DFT results

Fe3Pt2Pd3 in P-4m2, +1.5% (001) biaxial strain / PBEsol / strain normal to the (001) plane: -1.901 %
ordered Mg0.5Cd0.5Se in P4/mmm / LDA / density of states within about 0.2 eV of the Fermi level: 0.150 states/eV per atom / mean Fermi velocity: 3.708 10⁵ m/s / shear modulus (Hill average): 38.78 GPa / Young's modulus (Hill average): 99.15 GPa / elastic constant C11: 125.2 GPa / elastic constant C12: 53.01 GPa